{"compound": "amorphous InGaZnO4 of low density (5.24 g/cm³)", "system": "O atom (neighbours Ga at 1.91 Å (which has 4 O), In at 2.18 Å (5 O), In at 2.22 Å (6 O), In at 2.23 Å (6 O)), defect-free, quenched sample 8, 1 eV broadening, energy scale calibrated to ZnO's measured peak", "method": "r2SCAN with half a core hole", "remark": "such values missed their lab check; a learned potential made the glass", "X-ray absorption onset E_onset at the O K edge (0.25 Mb criterion) [eV]": 532.00, "centroid energy of the O K-edge absorption spectrum between 528 and 548 eV [eV]": 538.64, "X-ray absorption peak energy Ep (O K edge, 1st of 2 peaks) [eV]": 534.4, "O K-edge XAS peak position (peak 2 of 2) [eV]": 538.8}
{"compound": "theta-aluminium oxide", "system": "Hf_Al-Mg_Al, charge -1, spin 1/2, on the Al site with 6 O at a mean 1.93 Å and the Al site with 6 O at a mean 1.93 Å, about C1 symmetry, nucleus: Al with 6 O at 1.82 to 1.94 Å, 3.04 Å from the atom with the most spin", "method": "DFT-HSE06", "remark": "the isotropic part lacks core polarization", "a_iso(²⁷Al) [MHz]": 68.2, "²⁷Al anisotropic hyperfine constant b (A∥ = a + 2b) [MHz]": 1.70}
{"compound": "monoclinic hafnium dioxide", "space_group": "P21/c", "system": "In_Hf-Zr_Hf, charge +1, spin 1, about C1 symmetry, nucleus: O with 3 Hf at 2.10 to 2.15 Å and 1 O at 2.32 Å, 5.05 Å from the atom with the most spin", "method": "DFT-HSE06", "¹⁷O A_iso [MHz]": -24.7, "anisotropic part b of the ¹⁷O hyperfine interaction (A∥ = a_iso + 2b) [MHz]": -26.5, "quadrupolar coupling constant χ of oxygen-17 [MHz]": -5.02, "electric field gradient asymmetry parameter": 0.28, "spin-up minus spin-down electron count in the atom's Voronoi cell [electrons]": 0.324, "integrated s spin density inside the atomic PAW sphere [electrons]": 0.008}
{"compound": "hydroxylated m-ZrO2(-111) slab with 4.5 bridge-bonded OH per nm² of surface", "system": "surface Zr atom (bonded to 6 O, and to F of the adsorbate; 1.2 Å below the adsorbate-free surface's top heavy atom) beside reacted CF2 (split into CHFO (with OH from the slab, on Zr) and F (on Zr)), coverage 0.75 per nm²", "method": "PBEsol ΔSCF on r2SCAN+rVV10 geometries", "remark": "its lab check passed, but had no case like this; its calibration, in a metal, may not carry over; other products may be lower; less sure for a transition metal in a compound", "BE(Zr 3d5/2) relative to E_vac of the surface prior to adsorption (single-line experimental calibration) [eV]": 186.06}
{"compound": "reaction Cu(P(CH3)3)(acac)* → Cu(CH3C(O)CHC(CH2)O)(P(CH3)3)* + H* on Al-terminated θ-CuAl2(001) precovered with 15.9 Al per nm²", "system": "1.83 nm² cell, acac: acetylacetonate", "method": "harmonic transition-state theory on r2SCAN+rVV10//rev-vdW-DF2", "remark": "the same calculation in rev-vdW-DF2 missed its lab check on clean surfaces' barriers; an adsorbed state may be short-lived; the surface itself rearranges; may be too fast, as any rise to the separated fragments isn't counted", "200 °C forward rate constant, log10(k/s⁻¹)": 1.3, "300 °C forward rate constant, log10(k/s⁻¹)": 3.4, "400 °C forward rate constant, log10(k/s⁻¹)": 4.9}
{"compound": "quartz (silicon dioxide)", "space_group": "P3221", "system": "B_Si-Hf_Si, charge 0, spin 1/2, about C1 symmetry, nucleus: Si with 4 O at 1.60 to 1.65 Å, 3.02 Å from the atom with the most spin", "method": "DD-PBE0 on HSE06 geometries", "remark": "the isotropic part lacks core polarization", "Si-29 contact hyperfine constant [MHz]": 15.6, "A_dip(²⁹Si) (A∥ = A_iso + 2A_dip) [MHz]": -0.45}
{"compound": "cubic Sc2O3", "space_group": "Ia-3", "system": "Mg on Sc's site, on the Sc site with 6 O neighbours at a mean 2.12 Å, net spin 1 μB at charge 0 and 0 μB at charge -1, in a metastable form at charge -1", "method": "DFT-HSE06", "remark": "the same atoms are lower as another defect; from an extrapolated curve; such barriers missed their lab check, and real ones can be far lower", "classical hole-capture energy barrier from the crossing of the configuration-coordinate curves, initial charge -1 [eV]": 0.01, "nonradiative hole capture barrier in the Marcus approximation, charge state -1 before capture [eV]": 0.03}
{"compound": "isolated S adatom on Pd(100)", "method": "transition-state theory on RPBE with PBEsol's prefactor", "remark": "the same calculation in r2SCAN+rVV10 missed its lab check on barriers; the program warned about an electronic state; the slab's magnetism may be an artefact", "hopping rate per path in the easiest direction at 25 °C [s⁻¹]": 2e-07, "hopping rate per path in the easiest direction at 100 °C [s⁻¹]": 0.0016, "hopping rate per path in the easiest direction at 250 °C [s⁻¹]": 47, "hopping rate per path in the easiest direction at 400 °C [s⁻¹]": 14000}
{"compound": "reaction Ir(C2H4)2(acac)* + O* → Ir(CH3C(O)CHC(CH2)O)(C2H4)2* + OH* on Ir(100)", "system": "acac: acetylacetonate", "method": "harmonic transition-state theory on RPBE//rev-vdW-DF2", "log10 of the forward rate constant in site⁻¹ s⁻¹ at 200 °C and unit coverages": 4.2, "log10 of the forward rate constant in site⁻¹ s⁻¹ at 300 °C and unit coverages": 5.5, "log10 of the forward rate constant in site⁻¹ s⁻¹ at 400 °C and unit coverages": 6.4}
{"compound": "F_O in amorphous In-Ga-Zn-O (In:Ga:Zn = 1:3:6)", "system": "at an O site originally bonded to Ga at 1.82 Å, Ga at 1.90 Å, Zn at 2.02 Å", "method": "DFT-HSE06", "remark": "a learned potential made the glass; not checked against measurements; one site in one model", "Fermi level, counted upwards from the conduction band minimum, at which the ion takes two electrons and parts into a neutral O vacancy and a distant ion (charge +1) [eV]": -0.05}
{"compound": "gaseous OSiMe3", "system": "name: trimethylsiloxyl radical", "method": "G0W0@ωB97X-D3(BJ)//ωB97X-D3(BJ)", "remark": "not checked against measurements", "binding energy of occupied level 7, counted from the highest, with levels of like energy grouped [eV]": 13.1, "binding energy of occupied level 8, counted from the highest, with levels of like energy grouped [eV]": 13.8, "binding energy of occupied level 9, counted from the highest, with levels of like energy grouped [eV]": 13.9, "binding energy of occupied level 10, counted from the highest, with levels of like energy grouped [eV]": 14.2, "binding energy of occupied level 11, counted from the highest, with levels of like energy grouped [eV]": 14.5, "binding energy of occupied level 12, counted from the highest, with levels of like energy grouped [eV]": 14.8}
{"compound": "monolayer NbOI2 in the NbOI2-type structure", "system": "at -2% strain along the halogen-bridged axis with the other axis held, uniform polarization reversal at fixed lattice", "method": "r2SCAN+rVV10", "remark": "not checked against measurements", "ΔEsw [meV per 8-atom cell]": 11.86}
{"compound": "an extra Sb atom in amorphous AlN", "system": "mean over cells' lowest sites", "method": "DFT-r2SCAN", "remark": "not checked against measurements; a learned potential made the glass", "(+3/+2) charge transition level above the VBM [eV]": 0.07, "(+2/+1) charge transition level above the VBM [eV]": 0.38, "(+1/−1) charge transition level above the VBM [eV]": 2.09}
{"compound": "gallium(III) arsenide", "system": "O_As-Si_As, charge -1, spin 1/2, about C1 symmetry, nucleus: As with 4 Ga at 2.44 to 2.46 Å, 2.46 Å from the atom with the most spin", "method": "PBEsol on HSE06 geometries", "remark": "this charge is never the stable one", "CQ(⁷⁵As) [MHz]": -31.8, "spin-up minus spin-down electron count in the atom's Voronoi cell [electrons]": 0.047}
{"compound": "monoclinic gallia", "system": "Li_Ga-Si_Ga, charge +1, at a 4-fold site of Ga, C1 symmetry, local vibrational mode: the highest of 3, mainly a stretch of O-Si", "method": "DFT-r2SCAN", "mode kinetic energy fraction on O at 1.60 Å from the defect's Si": 0.60, "KE(defect Si)/KE(mode)": 0.37}
{"compound": "amorphous Al2O3 between TaN(001) electrodes", "system": "Ta atom (bonded to 6 N at 2.13 to 2.30 Å; 4.4 Å into the electrode from the electrode's outer plane) in a stack", "method": "LAK ΔSCF on r2SCAN geometries", "remark": "atoms' shifts narrowly missed their lab check; one small model of the interface; the stack has a lower, rebuilt form", "Fermi-referenced Ta 4f binding energy of the solid minus the vacuum-referenced value for TaF5 gas [eV]": -11.71, "Ta 4f CLS vs. mean BE inside the electrode [eV]": -0.03}